Simulation summary

colquiriite LiCaAlF₆ was studied in r²SCAN, where its Fröhlich coupling constant α for holes equals 22.9.